Calculated properties

DFT (r2SCAN) run on Pt2CuAg in R3m finished: width of the photon-energy range with hyperbolic dispersion = 0.00 eV, interband ε2 averaged over 800–2500 nm = 32